At the revTPSS level, the (11-20) surface of Na4HgP2 (R-3m) (5.0 Å thick) (remark: doubtful: it includes the strain energy of another functional's geometry) shows a surface energy γ of 0.35 J m-2.

At the PBEsol level, the (100) surface of U2Pd2In (P4/mbm) (11.2 Å thick) shows a workfunction of 3.36 eV.

According to r²SCAN+D3(BJ), a sheet of Ga2SeS (R3m) (4 layers) has a ⟨d_NN⟩ of 2.392 Å, a z_max − z_min of the atomic positions of 28.39 Å and an average layer-to-layer distance of 7.908 Å.

According to r²SCAN, Sb substituting for S in AgCuHgSiS4 (I-4) (1 in 16) has a substitution energy of 1.93 eV.

According to SevenNet-l3i5 (machine-learned potential), MgZn2S3 (Imm2) has an E_form of -1.01 eV/atom.

At the r²SCAN level, V6IrRh3 (Amm2) shows an E_form of -0.32 eV/atom.

At the r²SCAN level, Mo2As3P (P1) shows a density of states within about 0.4 eV of the Fermi energy of 0.209 states/eV per atom and a mixing enthalpy with respect to Cmc21 MoP2 and Cmc21 MoAs2 of 19.83 meV per atom.

At the HSEsol level, the (001) surface of Ti4Nb3 (I4/mmm) (11.1 Å thick) shows a workfunction of 3.77 eV.